Computed values

Calculations on Pb replacing Bi in AsBiCa2 in P4/mmm (sublattice concentration 1/8) with PBEsol yield a density of states N(E) averaged over approximately EF ± 0.4 eV of 0.412 states/eV per atom. Calculations on a neutral vacancy on the Ba sublattice in ordered BaIn3.5Al0.5 in P-4m2 (relative to the pure elements, supercell of 30 atoms) with LDA (remark: doubtful: it includes the strain energy of another functional's geometry) yield an E_f of 3.31 eV. With PBEsol, we obtain for CaCoMoO6Sr in I-4 a power reflection coefficient at 589 nm of 14.14 %, a RI at 589 nm of 2.053, an extinction coefficient κ (λ = 589 nm) of 0.494, a RI at 193 nm of 1.865 and an extinction coefficient κ (λ = 193 nm) of 0.965. With r2SCAN+rVV10, we obtain for Cu4O4S3SeY4 in I4mm an electron effective mass m* of 0.34 m0. With HISS, we obtain for a 2D sheet of BiBr6Rh in C2 (thickness 1 layer) a computed direct gap Eg,dir of 3.312 eV and a hole effective mass (harmonic mean over directions) of 5.489 m0. With HSE06, we obtain for the (1 1 0) surface of IrNiY2 in Amm2 (8.4 Å thick film) a WF of 3.43 eV. With vdW-DF2, we obtain for the (11-20) surface of Ni3Pd in R-3m (5.1 Å thick film) a net magnetic moment μ of 0.59 μB per atom. Calculations on a neutral vacancy on the Pd sublattice in Br4KPdRb in Pmmm (relative to the pure elements, supercell of 28 atoms) with AM05 (remark: doubtful: it includes the strain energy of another functional's geometry) yield an E_f of 2.64 eV.